crystal, space group, functional, r2SCAN electronic dielectric constant
pyrochlore Y2Ti2O7, Fd-3m, r2SCAN meta-GGA, 5.38
MgCd2P2, P-3m1, r2SCAN meta-GGA, 11.85
Na3NbO4, P2/c, r2SCAN meta-GGA, 3.32
PbTbF5, P3m1, r2SCAN meta-GGA, 2.79
cubic Cs₂AlReC₆N₆, "Fm3̄m, No. 225", r2SCAN meta-GGA, 3.68
As2SeS2, C2/c, r2SCAN meta-GGA, 6.53
cubic HfFeTe, "F4̄3m, No. 216", r2SCAN meta-GGA, 17.53
RhSnSbO6, Cmmm, r2SCAN meta-GGA, 5.53